the reaction CH3OH* → CH3O* + H* on Mo(321) precovered with 3.6 N(CH3)2 per nm², 1.11 nm² cell; harmonic transition-state theory on optB88-vdW//rev-vdW-DF2 (remark: the same calculation in rev-vdW-DF2 missed its lab check on clean surfaces' barriers); log10 of the forward rate constant in s⁻¹ (200 °C) 11.6; log10 of the forward rate constant in s⁻¹ (300 °C) 11.8; log10 of the forward rate constant in s⁻¹ (400 °C) 12.0; log10 of the backward rate constant in s⁻¹ (300 °C, per site at unit coverages) -4.4
the reaction SiH3OC(CF3)(CHC(CF3)(O))* → SiH2OC(CF3)(CHC(CF3)(O))* + H* on Rh(100); harmonic transition-state theory on RPBE//rev-vdW-DF2 (remark: it probably has a faster way to split; the saddle is mainly another motion than the bond's breaking); log10 of the forward rate constant in s⁻¹ (200 °C) 11.6; log10 of the forward rate constant in s⁻¹ (300 °C) 11.9; log10 of the forward rate constant in s⁻¹ (400 °C) 12.1; log10 of the backward rate constant in s⁻¹ (300 °C, per site at unit coverages) 2.2; log10 of the reaction probability per collision from the gas (300 °C) -4.5
surface reaction cyclo[C(CH3)CH(SiI2)CHCHCH](ads) → cyclo[C(CH3)CH(SiI)CHCHCH](ads) + I(ads) on ScSi(010) with Sc/Si termination (cell with c < a < b); harmonic transition-state theory on rev-vdW-DF2 (remark: this method missed its lab check on barriers); log10 of the forward rate constant in s⁻¹ (200 °C) 11.4; log10 of the forward rate constant in s⁻¹ (300 °C) 11.7; log10 of the forward rate constant in s⁻¹ (400 °C) 11.9
adsorbed Ru(chd)(CO)3 → adsorbed Ru(cyclo[CH2CHCHCHCHCH])(CO)3 + adsorbed H on Ru(10-15) pre-covered by NH at 5.9 nm⁻², 1.69 nm² cell, chd: 1,3-cyclohexadiene; harmonic transition-state theory on rev-vdW-DF2 (remark: this method missed its lab check on clean surfaces' barriers; the layer rearranges into a higher form than its reference, and a lower one may exist; an adsorbed state may be short-lived; the search may have missed a lower arrangement of the layer; DFT didn't follow the whole path; may be too fast, as any rise to the separated fragments isn't counted); log10 of the forward rate constant in s⁻¹ (200 °C) 0.5; log10 of the forward rate constant in s⁻¹ (300 °C) 2.7; log10 of the forward rate constant in s⁻¹ (400 °C) 4.3
the reaction CH2CH* → CH2C* + H* on Ir(100); harmonic transition-state theory on rev-vdW-DF2 (remark: this method missed its lab check on barriers); log10 of the forward rate constant in s⁻¹ (200 °C) 5.7; log10 of the forward rate constant in s⁻¹ (300 °C) 7.1; log10 of the forward rate constant in s⁻¹ (400 °C) 8.1; log10 of the backward rate constant in s⁻¹ (300 °C, per site at unit coverages) 4.5
the reaction ZrF4* + Al* → ZrF3* + AlF* on Al-terminated D023-ZrAl3(110); harmonic transition-state theory on optB88-vdW//rev-vdW-DF2 (remark: the same calculation in rev-vdW-DF2 missed its lab check on barriers; the saddle is only one stage's, and another may be higher; DFT didn't follow the whole path); log10 of the forward rate constant in s⁻¹ (200 °C, per site at unit coverages) -0.5; log10 of the forward rate constant in s⁻¹ (300 °C, per site at unit coverages) 1.8; log10 of the forward rate constant in s⁻¹ (400 °C, per site at unit coverages) 3.5; log10 of the backward rate constant in s⁻¹ (300 °C, per site at unit coverages) 9.5
surface step Ti(CH3)Cl3* + Al* ⟶ Ti(CH3)Cl2* + AlCl* on Al3Ti(110) terminated by Al; harmonic transition-state theory on RPBE//rev-vdW-DF2; log10 of the forward rate constant in s⁻¹ (200 °C, per site at unit coverages) 4.9; log10 of the forward rate constant in s⁻¹ (300 °C, per site at unit coverages) 6.4; log10 of the forward rate constant in s⁻¹ (400 °C, per site at unit coverages) 7.4; log10 of the backward rate constant in s⁻¹ (300 °C, per site at unit coverages) 4.4
the reaction CH3CNH* → CH2CNH* + H* on Pt(111); harmonic transition-state theory on r2SCAN+rVV10//rev-vdW-DF2 (remark: the same calculation in rev-vdW-DF2 missed its lab check on barriers); log10 of the forward rate constant in s⁻¹ (200 °C) -0.2; log10 of the forward rate constant in s⁻¹ (300 °C) 2.0; log10 of the forward rate constant in s⁻¹ (400 °C) 3.5; log10 of the backward rate constant in s⁻¹ (300 °C, per site at unit coverages) 4.6